Calculated properties

C dangling bond (backed by three Si, a C adatom over a second-layer C) with added SH near the interface of SiO2 on the polar faces of 4H-SiC, 0.4 Å from interface 1 on the amorphous SiO2 side, Si-face (0001) 4H-SiC/SiO2 interface
functional: HISS
remark: one site in one model; the site was built around H, so may be tight; a lower structure may be missing; a nearby site is lower; a lower state of another sort isn't counted; its depth differs with its charge; not checked against measurements
binding energy (positive if bound) relative to a free SH radical, charge 0 before and after: 2.36 eV
binding energy (positive if bound) relative to a free SH radical (Fermi level at the CBM of 4H-SiC): 2.36 eV